diffusion of the Cu self-interstitial along the coincidence interface of Al-terminated θ-CuAl2(001) with Ta-terminated WC-type TaN(0001), matched at 3:15 surface cells, rotated by 15°, TaN strained by 0.1% and -3.7% by RPBE (remark: the same calculation in r2SCAN missed its lab check; an idealized interface) => segregation energy relative to the same defect in bulk CuAl2 (negative = favourable) -1.32 eV
diffusion of the interstitial O along the metastable form of the Σ5 (310)[001] symmetric tilt grain boundary in θ-CuAl2 by RPBE (remark: not checked against measurements; metastable, as the host can rebuild around the defect) => segregation energy relative to the same defect in bulk CuAl2 (negative = favourable) -0.26 eV